Computed values

At the r2SCAN level, YCuMo2O8 (P-1) shows an enthalpy of formation of -2.32 eV atom⁻¹. According to LDA, HgPb2Sn2Te5 (Imm2, no. 44) (remark: doubtful: it includes the strain energy of another functional's geometry) has an enthalpy of formation of -0.23 eV atom⁻¹. According to PET-MAD-S 1.6 (machine-learned potential), Ba3SrLi3AgAs4 (Cm, no. 8) has an enthalpy of formation of -1.14 eV atom⁻¹. At the r2SCAN level, Mo3S3Se2Te (P3m1, no. 156) (remark: doubtful: it includes the strain energy of another functional's geometry) shows an enthalpy of formation of -0.52 eV atom⁻¹. At the r2SCAN+D3(BJ)-ATM+SOC level, VRh2Ir (Ama2, no. 40) shows an enthalpy of formation of -0.47 eV atom⁻¹. According to BLYP, SrZnC2O6 (R-3, no. 148) has an enthalpy of formation of -1.90 eV atom⁻¹. At the LDA level, VSb4 (C2/c, no. 15) (remark: doubtful: it includes the strain energy of another functional's geometry) shows an enthalpy of formation of 0.08 eV atom⁻¹. At the LDA level, NaPtPS4 (I4/mcm, no. 140) (remark: doubtful: it includes the strain energy of another functional's geometry) shows an enthalpy of formation of -0.62 eV atom⁻¹. According to BLYP, Tl2PbGeBr6 (R3, no. 146) has an enthalpy of formation of -1.01 eV atom⁻¹. According to r2SCAN, Hg4STe3 (Cm) has an enthalpy of formation of -0.19 eV atom⁻¹. According to r2SCAN+SOC, Y3GaAlSb5 (R3m, no. 160) (remark: doubtful: it includes the strain energy of another functional's geometry) has an enthalpy of formation of -0.51 eV atom⁻¹. According to HSE06, CaAgZnAl2 (Imm2, no. 44) (remark: doubtful: it includes the strain energy of another functional's geometry) has an enthalpy of formation of -0.21 eV atom⁻¹. At the PBEsol level, Be4Zn3CdSe8 (P1, no. 1) shows an enthalpy of formation of -0.70 eV atom⁻¹. At the MS2 level, CoBiS (Pmn21) (remark: doubtful: it includes the strain energy of another functional's geometry) shows an enthalpy of formation of -0.29 eV atom⁻¹. At the r2SCAN level, TaPt (R-3m, no. 166) shows an enthalpy of formation of -0.36 eV atom⁻¹. At the rMS-RPBEl level, Ir2AsPO8 (Imm2, no. 44) shows an enthalpy of formation of -0.75 eV atom⁻¹. At the PBEsol level, BiSb5As3Se3 (Cm, no. 8) shows an enthalpy of formation of -0.04 eV atom⁻¹. At the r2SCAN+D4+SOC level, Au2GaAlSe4 (I-42m, no. 121) shows an enthalpy of formation of -0.41 eV atom⁻¹. At the LDA level, Rb2PbZnF6 (Fm-3m) shows an enthalpy of formation of -2.68 eV atom⁻¹. According to r2SCAN, Li2SnO3 (Cmc2_1, no. 36) has an enthalpy of formation of -1.97 eV atom⁻¹. According to PET-MAD-S 1.6 (machine-learned potential), KLiZrF6 (P312, no. 149) has an enthalpy of formation of -3.69 eV atom⁻¹. According to PBEsol, YInSi2O7 (C2, no. 5) has an enthalpy of formation of -2.84 eV atom⁻¹. According to r2SCAN+D3(BJ), SiTeS (Ima2, no. 46) has an enthalpy of formation of -0.41 eV atom⁻¹. According to r2SCAN, Sc3Rh2 (P-3m1, no. 164) has an enthalpy of formation of -0.83 eV atom⁻¹.